Computed values

Formula & Space group & Case & Method & Remark & Square-wire resistivity at 295 K (5 nm wide) [μΩ cm] & Square-wire resistivity at 295 K (10 nm wide) [μΩ cm] & Square-wire resistivity at 295 K (20 nm wide) [μΩ cm] \\
\hline
Nb5B6 & Cmmm & (011) top surface, current along [100], single crystal with fully diffuse surfaces, with the a axis shorter than b & r2SCAN + a Boltzmann size-effect model & not checked against measurements; its bulk resistivity comes from a calculation that missed its lab check & 31.8 & 21.2 & 15.8 \\
LuCu2 & Imma, no. 74 & J ∥ [1-11] on (110), single crystal, Fuchs-Sondheimer-type diffuse surfaces with p = 0 & r2SCAN + a Boltzmann size-effect model & not checked against measurements; its bulk resistivity comes from a calculation that missed its lab check & 52.4 & 37.1 & 29.4 \\